Computed values

Calculations on a regular Si-O bond near the interface of HfO2/SiO2 on Si0.75Ge0.25(001) strained to Si (0.5 Å into the amorphous SiO2 from interface 1, the upper (001) face of Si0.75Ge0.25 against SiO2, total charge 0, reaction: Si-O + NH3 → Si-NH2 + H-O) with r2SCAN+rVV10 (remark: one path at one site in one model; the products have a lower arrangement; not checked against measurements) yield an energy of the final state with respect to the neutral site plus free NH3 of 0.55 eV.